DFT results

PBE run on MnVO4 in Cmmm, biaxially strained by +2% in the (001) plane finished: longest distance from V to its first shell of neighbours = 1.958 Å, strain normal to the (001) plane = -1.276 %
HSE06 run on Bi2Se3, freestanding sheet finished: electron affinity = 4.88 eV
PBEsol run on ScAl2N3 in P63mc, [1-100], [11-20] shear strain component = +1.12% finished: mean distance to the nearest neighbour = 1.921 Å, shortest distance from Sc to its first shell of neighbours = 2.001 Å, longest distance from Sc to its first shell of neighbours = 2.143 Å
PBE run on ScPd2In in Fm-3m, on the lattice of ScAg2In finished: bulk modulus = 72 GPa
PBEsol run on ordered Ga0.75Al0.25As in I-42m, biaxially strained by +0.5% in the (100) plane finished: volume = 23.1 Å³ per atom
LAK run on ordered TaSi0.75Ge0.25 in Cmmm (remark: doubtful: it includes the strain energy of another functional's geometry) finished: energy of formation = -0.08 eV per atom
revPBE run on MnRuCo2Pb2 in P-3m1 finished: net moment = 0.94 μB per atom
PBEsol+D3 run on GaS in Fm-3m finished: calculated band gap = 0.00 eV [measured: GaS (phase not stated): band gap 2.5 eV (indirect, bulk)]